## FrH2Na (100) surface [P4/nmm], 9.0 Å slab
r2SCAN+SOC results
E_surf: 0.24 J/m2

## BaCaSn [Pnma], (001) surface, 9.6 Å film
r2SCAN results
ionization potential: 2.38 eV

## Ba2MnB2O6 [C2/m]
HSE06 results
remark: not the ground state
net spin moment: 0.45 μ_B/atom

## SSbU (100) surface [P4/nmm], 4.0 Å slab
HSE06 results
net spin moment: 1.00 μ_B/atom

## HgPb4Se5 [C2/m]
MACE-MPA-0 (machine-learned potential) results
formation enthalpy: -0.46 eV per atom

## AgAl3Cu3 [R3m]
HSE06 results
computed VBM–CBM gap: 0.00 eV

## HfVO4 [C2/m], (100) surface, 12.1 Å film
PBEsol results
E_surf: 0.99 J/m2

## AlBInSb3 [Imm2]
r2SCAN results
electronic DOS in a window of about ±0.4 eV centered on the Fermi energy: 0.071 states/eV per atom

## CoFePt2 (010) surface [Cm], 5.4 Å slab
r2SCAN results
computed VBM–CBM gap: 0.00 eV

## AuNi4Ti [F-43m], neutral Au vacancy, supercell size: 24 atoms
LDA results
electronic DOS in a window of about ±0.4 eV centered on the Fermi energy: 0.874 states/eV per atom

## ordered Cd0.2Zn0.8Se0.2Te0.8 [R3m]
r2SCAN results
electron band mass: 0.13 m_e

## AlB2-type B2Mg, substitutional Cr on the Mg site, site fraction 1/8
SCAN results
electronic DOS in a window of about ±0.4 eV centered on the Fermi energy: 0.304 states/eV per atom
electron spin polarization in an energy window around E_F: 2.55 %
total spin moment per cell: 1.127 Bohr magnetons
largest atomic spin magnetic moment: 0.833 Bohr magnetons

## MgSeTe2Zn2 [P3m1]
M06 results
computed widest DOS gap near the Fermi level E_F: 1.962 eV
computed electronic gap between occupied and empty levels: 1.962 eV

## CGe3Si5Sn [Cm]
r2SCAN results
average distance from Sn to its 4 nearest neighbors: 2.535 Å
average distance from C to its 4 nearest neighbors: 2.090 Å

## ordered ZnSn0.5Si0.5N2 [I-4], substitutional Fe on the Sn site, site fraction 1/5
r2SCAN results
computed widest DOS gap near the Fermi level E_F: 1.308 eV
computed electronic gap between occupied and empty levels: 0.000 eV

## AuBa4Pd [C2/c]
PBEsol results
formation enthalpy: -0.41 eV per atom